Calculated properties

Crystal & Space group & Case & Method & Remark & Result \\
\hline
ordered In0.125Al0.875N & Cm, No. 8 & platinum substitutional on indium (Pt_In), ordered alloy & G0W0@r²SCAN + r²SCAN relaxation energies & spin-orbit coupling matters here, and is left out; less sure for a partly filled d or f shell; a charge may not be stable; an unsure finite-size correction; the host's gap may be too narrow; not converged with the cell's size; not checked against measurements & (3+/2+) level relative to the valence band maximum 0.15 eV \\
Al/F co-substituted tetragonal Hf0.5Zr0.5O2 of space group P42/nmc, with Al on 6.25% of cation sites and F on 3.12% of anion sites & - & 0 GPa, Hf15Zr15Al2O62F2 quasirandom supercell, single configuration & DFT (PBEsol) & not checked against measurements & shortest pseudocubic lattice parameter 5.043 angstrom; pseudocubic lattice parameter bpc, with apc ≤ bpc ≤ cpc 5.050 angstrom; longest pseudocubic lattice constant 5.186 angstrom \\
HMe-amd* on Al/Ru-terminated RuAl(110) & - & HMe-amd: N,N'-dimethylacetamidine & rev-vdW-DF2 & - & change in zero-point vibrational energy (ZPVE) upon adsorption 0.06 eV; net QTAIM charge on the adsorbate -0.59 e; ΔΦ (after minus before adsorption) at one adsorbate per 1.01 nm² -1.22 eV; highest harmonic wavenumber of the adsorbate 3337 cm^-1 \\
clean GaSb(110) & - & etch step XeF2(g) → 2 F (each on 1 Ga) + Xe (near the surface, with no covalent bond to it) (XeF2 breaking its Xe-F bond), 1.58 nm² surface cell & RPBE//r²SCAN+rVV10 & not checked against measurements & relative energy of the product (separated reactants = 0) -4.26 eV \\